Computed values

At the r2SCAN level, the point defect P_As in scheelite-type LaAsO4 (on 1 of 10 sublattice sites) (remark: doubtful: the cell isn't fully relaxed) shows an energy of substitution of -3.7 eV.
According to PBEsol, Bi substituting for Nb in Hf3NbN4 (space group R-3m) (1 in 4) has an energy of substitution of 6.5 eV.
At the r2SCAN+SOC level, the point defect Sb_Pt in Pt2Nb (space group Immm, orthorhombic) (on 1 of 18 sublattice sites) (remark: doubtful: it includes the strain energy of another functional's geometry) shows an energy of substitution of 1.4 eV.
At the HSE06 level, the point defect Be_Fe in rhombohedral FeBiO3 (on 1 of 8 sublattice sites) (remark: doubtful: it includes the strain energy of another functional's geometry) shows an energy of substitution of 0.9 eV.